DFT results

Task: estimate the HSE06 result for Mg(Bi) (12-fold site) in In5Sn2Bi5 [C2/m, No. 12] (1 in every 15 substituted) (remark: doubtful: it relaxed to a cell whose proportions differ from the given one's by over 8%).
Answer: density of states N(E) averaged over approximately EF ± 0.4 eV 0.450 states/eV per atom

Q: What does PBEsol give for a thin (11-20)-oriented layer of RbNaTlBi (about 11 Å thick, orientation given in the ordered crystal's axes, with lithium in place of the outermost sodium)?
A: The VBM depth below vacuum is 3.14 eV.

Task: estimate the HSE06 result for ordered LaTe0.75S1.25 [P2, No. 3].
Answer: computed energy gap 0.23 eV

Q: What does MACE-MPA-0 (machine-learned potential) give for Co2Cu2Ni3 [P-1, No. 2]?
A: The atomic volume is 11.3 Å^3/atom.

Task: estimate the HSE06 result for the EuCoGe3(100) surface [I4mm, No. 107] (slab thickness = 6.4 Å) (remark: doubtful: it includes the strain energy of another functional's geometry).
Answer: γ_surf 0.76 J/m2

Task: estimate the HSE06 result for Be(In) in Ti2InN MAX phase (1 in every 8 substituted) (remark: doubtful: the k-mesh, or the interpolation on it, may be too coarse).
Answer: density of states N(E) averaged over approximately EF ± 0.4 eV 0.372 states/eV per atom

Task: estimate the BEEF-vdW result for MnInSn [P4/mbm, No. 127].
Answer: density of states N(E) averaged over approximately EF ± 0.4 eV 0.657 states/eV per atom, spin polarization P close to the Fermi level -29.10 % and maximum spin magnetic moment on a single atom 2.416 μB

Q: What does MS1 give for LaPd2SbP [Cmme]?
A: The density of states N(E) averaged over approximately EF ± 0.4 eV is 0.358 states/eV per atom.